## gas-phase dissociative ionization e⁻ + SnCp2 → SnCp + Cp⁺ + 2 e⁻
r²SCAN-D4//ωB97X-D3(BJ) results
remark: not checked against measurements
E$_{th}$ (thermochemical, 0 K): 10.81 eV